{"formula": "Ti2O3", "sg": "R-3c", "case": "on the lattice of In2O3", "xc": "DFT-PBEsol", "remark": "doubtful", "DOS near EF (about ±0.2 eV) [states/eV per atom]": 0.171}